DFT results

When Ti₅TaN₆ [C2/m, no. 12] is calculated with SevenNet-l3i5 (machine-learned potential), the heat of formation is -1.66 eV atom⁻¹.

When Mg₂HfGeO₆ [R3, no. 146] is calculated with WC (remark: doubtful: it includes the strain energy of another functional's geometry), the heat of formation is -2.70 eV atom⁻¹.